W(110) (clean surface), F atom (bonded to C; one of 3 alike) of intact adsorbed hexafluorobutadiene, adsorption density 0.88 nm⁻²
functional: PBEsol ΔSCF on r²SCAN+rVV10 geometries
remark: not checked against measurements; at best metastable, as a reacted form is lower
ΔE<sub>B</sub>(F 1s) + Φ(adsorbate-free surface), relative to the average over 3 F bonded to C in gaseous C<sub>4</sub>F<sub>6</sub>: -3.55 eV

a-In-Ga-O (cation ratio In:Ga = 1:1), O atom (bonded to 1 In and 2 Ga at 1.84 to 2.15 Å), defect-free, melt-quenched sample 7
functional: r2SCAN
remark: such values missed their lab check; a learned potential made the glass
C_Q (e²qQ/h) of ¹⁷O: 5.24 MHz
quadrupolar asymmetry parameter η<sub>Q</sub>: 0.69

a-In-Zn-O (cation ratio In:Zn = 1:5), Zn atom (bonded to 4 O; 2.44 Å from the defect) at interstitial H (charge -1; as a hydroxyl; nearest metals Zn at 2.4 Å, Zn at 2.4 Å, In at 2.6 Å, Zn at 2.7 Å and In at 2.9 Å)
functional: HSE06 on r²SCAN geometries
remark: such values missed their lab check; a learned potential made the glass; it may ionize in a larger cell; metals trap two of the electrons, and in HSE06 such forms are almost never as stable as charge +1; the sign means little, as η is near 1
⁶⁷Zn quadrupole coupling constant (C_Q): -19.3 MHz

non-crystalline AlOF, ligand transfer F* + AlCl2(CH3) → Cl* + AlFCl(CH3), which hands Cl to a top Al atom (originally bonded to 4 F and 2 O), surface area of 1.39 nm² per cell
functional: transition-state theory on rev-vdW-DF2//r²SCAN+rVV10
remark: r2SCAN+rVV10 missed its lab check on barriers; a lower path may exist; one site of one small amorphous model; the barrier may be largely the molecule's release from another site; the products lie above the transition state; the starting site has a lower form
log10 of the rate per empty site in s⁻¹ for gas-phase reactant at 1 Torr crossing the barrier at 250 °C: -2.0
log10 of the rate per empty site in s⁻¹ for gas-phase reactant at 1 Torr crossing the barrier at 350 °C: -1.9
log10 of the rate constant (s⁻¹) from the adsorbed state at 150 °C: -4.9
log10 of the rate constant (s⁻¹) from the adsorbed state at 250 °C: -1.8
log10 of the rate constant (s⁻¹) from the adsorbed state at 350 °C: 0.4

the reaction Al(CH3)3* + MoF5* → Al(CH3)3F* + MoF4* on Mo(110)
functional: rev-vdW-DF2
remark: this method missed its lab check; only an estimate, as no saddle converged; further bonds break past the saddle
activation barrier with respect to the separately adsorbed reactants: 0.75 eV

amorphous indium gallium zinc oxide with an atomic ratio of In:Ga:Zn = 2:3:1, Ga atom (bonded to 4 O at 1.81 to 1.89 Å) (the 2nd highest in coupling of 3 such), defect-free, melt-quenched sample 4
functional: HSE06 on r²SCAN geometries
remark: such values missed their lab check; a learned potential made the glass
C_Q(⁷¹Ga): -19.3 MHz

AlP (space group F-43m) doped with Cd to 1.5×10²¹ cm⁻³ (6.25% substitution of Al), periodic neutral impurities, r2SCAN lattice of the undoped host, spin-orbit coupling neglected
functional: LAK on r²SCAN geometries
remark: the same calculation in HSE06 missed its lab check; the mass is rough, as the band is strongly mixed
hole optical mass: 0.747 m_e
unscreened free-carrier plasma energy: 1.68 eV

reaction Ir(cyclo[CH<sub>2</sub>CH<sub>2</sub>CHCHCH<sub>2</sub>CHCHCH])(MeCp)* → Ir(MeCp)* + cyclo[CH<sub>2</sub>CH<sub>2</sub>CHCHCH<sub>2</sub>CHCHCH]* on Ir(100)
functional: harmonic transition-state theory on rev-vdW-DF2
remark: this method missed its lab check on barriers; an adsorbate's ring lies on the surface, and has nearly left its metal; close to its periodic image, so may depend on the cell's size; DFT didn't follow the whole path
log10(k<sub>f</sub>/s⁻¹) at 200 °C: 1.4
log10(k<sub>f</sub>/s⁻¹) at 300 °C: 3.4
log10(k<sub>f</sub>/s⁻¹) at 400 °C: 4.8

amorphous Ga<sub>2</sub>O<sub>3</sub> (a-Ga<sub>2</sub>O<sub>3</sub>), Ga atom (neighbours O at 1.81, 1.85, 1.87 and 1.88 Å; nearest metal Ga at 2.81 Å; 2.11 Å from the defect) at an O vacancy (charge +2; the missing O was bonded to 3 Ga; nearest metals Ga at 2.1 Å, Ga at 2.2 Å, Ga at 3.0 Å, Ga at 3.1 Å and Ga at 3.3 Å)
functional: LAK ΔSCF on r²SCAN geometries
remark: not checked against measurements; a learned potential made the glass; without the cell's charged background, about 0.2 eV higher per unit of positive charge
Ga 2p core-level shift (CLS) from the mean Ga binding energy in the pristine film: 0.61 eV

Mg cluster of 4 atoms on the hydroxylated α-Al<sub>2</sub>O<sub>3</sub>(0001) surface, with 15.3 bridging OH per nm², lowest-energy geometry found, no chemical reaction with the support
functional: r²SCAN+rVV10
remark: this method missed its lab check; may include a change of the surface itself
average adatom–adatom binding energy per atom of the cluster, isolated-adatom reference (positive = attractive): 0.39 eV
reaction energy for cluster(N) → cluster(N−1) + isolated adatom, all adsorbed: 0.76 eV
formation energy per atom relative to the bulk metal: 0.90 eV
average energy per atom needed to remove all atoms of the cluster from the surface to vacuum as free atoms: 0.92 eV
fragmentation energy into adsorbed clusters of 2 and 2 atoms: 1.69 eV

the reaction NiCp(NO)* + H* → Ni(NO)* + CpH* on Al-terminated NiAl(100)
functional: harmonic transition-state theory on rev-vdW-DF2
remark: this method missed its lab check on barriers; only an estimate, as no saddle converged
log10 k<sub>b</sub> (s⁻¹ per site, unit coverages) at 300 °C: -4.9

a-In-Zn-O (cation ratio In:Zn = 1:3), In atom (bonded to 5 O; 3.14 Å from the defect) at an O vacancy (charge +2; the missing O was bonded to 1 In and 3 Zn; nearest metals Zn at 2.3 Å, Zn at 2.3 Å, Zn at 2.5 Å, In at 2.5 Å and Zn at 3.1 Å)
functional: r2SCAN
remark: not checked against measurements; a learned potential made the glass; includes a lasting rearrangement of the glass; without the cell's charged background, about 0.2 eV higher per unit of positive charge; with the core hole its sign may differ
initial-state In 1s core-level shift (CLS) from the mean In binding energy in the defect-free film: -0.21 eV
ΔE<sub>B</sub>(In 1s, initial state) with respect to the same site in the defect-free cell: -0.07 eV

OH⁻ attack on an In(OH)<sub>2</sub>(H<sub>2</sub>O)-AsH<sub>2</sub> cluster representing InAs with In–As bond rupture in aqueous medium, 2 additional explicit waters, 1 M etchant, alternative (not the lowest) path, hydrolysis
functional: r²SCAN-D4/SMD//B3LYP-D4
remark: this method missed its lab check; a structure keeps a stray imaginary mode; the vibrations don't confirm a saddle; the metal has fewer neighbors than in many solids, so may react far more easily than its film; the metal may hold too few waters; ωB97M-V's barriers on metals are below measured ones
Gibbs free energy barrier at 25 °C (largest rise from the reactants or any preceding minimum): 131.0 kJ/mol

shorted capacitor of tetragonal (P4mm) BaTiO3 (001) on SrO-ended SrRuO3(001) and under TiN(001), 17 cation planes thick, ending in TiO2, cubic perovskite SrRuO3 and rock-salt TiN strained to fit the film, abrupt single-domain model, polarized away from the top interface
functional: spin-polarized r²SCAN+rVV10 on geometries relaxed without spin
remark: the same calculation in HSE06 missed its lab check; the top electrode is strained by up to 6.1%; sensitive to the k-mesh; sensitive to spin; a band edge is near the Fermi level in r2SCAN+rVV10, so carriers may spill into the film; electrons in the film probably pin an interface's barrier
n-type Schottky barrier with polarisation pointing away from the interface: 0.07 eV
Schottky barrier for electrons Φ<sub>Bn</sub> (P toward the contact): -0.04 eV
Schottky barrier for holes Φ<sub>Bp</sub> (P away from the contact): 2.16 eV
p-type Schottky barrier with polarisation pointing towards the interface: 2.27 eV

h-BN (P63/mmc), vacancy of B, at the measured lattice, charge 0, spin 1/2, about C2v symmetry, nucleus: B with 3 N at 1.41 to 1.45 Å, 1.41 Å from the atom with the most spin, mean of 2 alike
functional: r²SCAN on HSE06 geometries
remark: may be spin-contaminated
boron-11 quadrupole coupling constant (QCC): 3.49 MHz
net unpaired spin inside the atomic Voronoi polyhedron: 0.001 electrons

Si<sub>3</sub>Ge (P-4m2) doped with boron to 3.8×10²⁰ cm⁻³ (1.04% of the silicon sites), ordered alloy, neutral dopants repeated periodically, site with 4 Si neighbors, r2SCAN lattice constants of the undoped host, site symmetry -42m, SOC neglected
functional: TASK on r²SCAN geometries
remark: not checked against measurements; another form is close in energy, and other methods may prefer it
zone-folding-corrected Fermi velocity ratio v<sub>F</sub>(doped)/v<sub>F</sub>(undoped band): 1
band-unfolding weight on the Fermi surface: 99 %
B-derived fraction of the band at the Fermi level E<sub>F</sub>: 1.1 %
projected weight of the undoped band on the atom to be replaced, at the Fermi surface: 0.7 %